crystal, space group, system, method, result
BaMg2Au2, I4/mmm, -, DFT-PBEsol, mean density of states in a window of roughly ±0.4 eV centred on EF 0.513 states/eV per atom
wurtzite-derived Zn2SbN3, Cmc21, -, DFT-HSE06, volume 13.0 A^3/atom
tetragonal Fe2RhAu(100) surface, I4/mmm, 7.6 Å thin film, DFT-r2SCAN, total magnetic moment per atom 1.80 Bohr magnetons per atom
monoclinic Tl4ZrTe4, C2/m, "neutral missing Te atom (next to 4 Tl and 2 Zr), 27-site supercell", OFR2, calculated largest gap near EF 0.903 eV; calculated energy gap between occupied and unoccupied states 0.031 eV